First-principles data

Task: estimate the r²SCAN+rVV10 result for an interstitial oxygen atom (Oᵢ) in Ge₄SeS₃ (P1̄) (ordered alloy).
Answer: net atomic charge of O from Bader analysis, defect charge state 0 -1.26 e and net atomic charge of O from Bader analysis, defect charge state -2 -1.29 e